Computed values

We ran r²SCAN ΔSCF on the complex formed by B replacing Si and a C-on-Si antisite defect in 4H-silicon carbide (4H polytype, charge +1, on the Si site with 4 C at 1.88 to 1.89 Å, atom: B with 3 C at 1.63 Å, part of the defect) (remark: such values missed their lab check, which had only other elements) and found that its B 1s BE shift referenced to the boron-on-silicon defect with charge -1 is 1.15 eV, its B 1s initial-state CLS vs. B_Si (q = -1) is 1.12 eV and its final-state relaxation contribution to the B 1s BE shift (reference: B on the Si sublattice at charge -1) is 0.03 eV. We ran HSE06 ΔSCF on r²SCAN geometries on Bi replacing B in cubic boron arsenide in F-43m, #216 (charge 0, atom: B with 4 As at 2.04 to 2.08 Å, 3.6 Å from the defect) (remark: such values missed their lab check, which had only other elements; one k-point can split like atoms by about 0.3 eV) and found that its B 1s binding energy shift with respect to the pristine bulk is 0.15 eV.